Simulation summary

hexagonal Mn6ScSi6 (space group P6/mmm, No. 191) was studied in r2SCAN meta-GGA, where its mean atomic volume equals 13.0 Å³/atom.
Within r2SCAN+U, monoclinic Ca2FeIrO6 (space group P21/c, No. 14) is found to have a heat of formation of -2.16 eV per atom.
orthorhombic Bi3FeO6 (space group Cmc21, No. 36) was studied in r2SCAN meta-GGA, where its mean atomic volume equals 15.3 Å³/atom.
Ruddlesden-Popper Fe2O6Sr3 was studied in r2SCAN meta-GGA, where its D_calc equals 5.18 g/cm^3, its decomposition energy (negative if stable) equals -25 meV per atom and its cohesive energy of the solid equals 5.41 eV per atom.
Within derived from AFQMC on cohesion (with the RPA's size correction), tetragonal CuGaS4Sn (space group I-4, No. 82) is found to have a correlation component E_coh^corr of the cohesive energy of 1.73 eV per atom.
Within r2SCAN meta-GGA, a (310)-oriented surface of tetragonal N4NbTi4 (space group I4/m, No. 87) is found to have a γ_surf of 1.74 J m⁻².
Within G0W0 from r2SCAN, orthorhombic H4Li2Mg (space group Pbam, No. 55) is found to have a minimum direct G0W0 band gap (r2SCAN starting point) of 6.65 eV and a difference between the direct and fundamental band gaps (G0W0 from r2SCAN) of 0.58 eV.
A (010)-oriented surface of monoclinic Se6Sn5 (space group C2/m, No. 12) was studied in r2SCAN+rVV10, where its γ_surf equals 0.34 J m⁻².